AuGaZr (P6$_3$mc) by PET-OMat-S (machine-learned potential) → elastic stiffness coefficient c$_{44}$ 62.93 GPa, isotropic Poisson ratio (VRH) 0.290, longitudinal wave velocity of the polycrystalline aggregate 4.301 km s⁻¹, isotropic aggregate V$_S$ 2.339 km s⁻¹, Debye characteristic temperature from elastic data 291.7 K
GeTaTi$_2$ (Fm$\bar{3}$m) by PBEsol → incompressibility 160 GPa
C$_3$MoNTi$_3$ (R3m) by rev-vdW-DF2 → DOS within ~0.2 eV of E$_F$ 0.391 states/eV per atom
BaCuInSn$_2$ (Imm2) by PBEsol → lowest zone-centre optic mode frequency (negative when imaginary) 47.35 cm-1, total EPC strength λ 0.333, electron mean free path (EMFP) at 300 K 10.30 nm